Calculated properties

Within a calculation of the electrons' pair interaction (RPA screening on LDA's bands, with Morel-Anderson retardation), Sc4Te3 [Cmmm] is found to have a renormalized Coulomb parameter μ* at a phonon frequency of 25 meV of 0.17.